According to r2SCAN meta-GGA, U3Si2C2 in I4/mmm has a V/N of 17.0 A^3/atom.
According to r2SCAN meta-GGA, the (001) surface of SrNiGe in Pnma (ending in Sr over Ge) has an isotropic surface stress f (tensile positive) of 0.6 N/m.
At the r²SCAN with HSE06 band edges level, substitutional O on the F site in CaCuSF in P4/nmm shows a (0/−1) level relative to the valence band maximum of 0.11 eV and a (0/−1) level's depth below the conduction band minimum of 2.79 eV.
At the r2SCAN meta-GGA level, the (211) surface of Y12Ni6Pb in Im-3 (ending in Y over half a plane of Y and Ni) shows an isotropic surface stress f (tensile positive) of 0.8 N/m.
According to r2SCAN meta-GGA, the (001) surface of AgO in P21/c (ending in O over 2 Ag, from the bulk band edges) has an IP of 5.89 eV.
At the r²SCAN+rVV10 with HSE06 band edges level, Zr on Y's site in BaYCuSe3 in Cmcm (remark: further charges may be stable) shows a (+1/0) level relative to the valence band maximum of 1.39 eV and a (+1/0) level's depth below the conduction band minimum of 0.39 eV.
At the r²SCAN with HSE06 band edges level, a Sn vacancy in ordered Sn0.75Ge0.25O2 in Immm (site 4f at 0.25 0.5 0, in the growth that favours it most) (remark: further charges may be stable) shows a defect formation energy at mid-gap of 8.42 eV.
According to HSE06 hybrid DFT, the (210) surface of cubic SrTiO3 (half a layer of SrO termination above TiO2, from the bulk band edges) has an electron affinity of 3.23 eV. In the lab, SrTiO3 (perovskite, Pm-3m) shows an electron affinity of 4.1 eV.